DFT results

LiSCN [Pmn21] / DFT (r2SCAN) / static k value: 7.8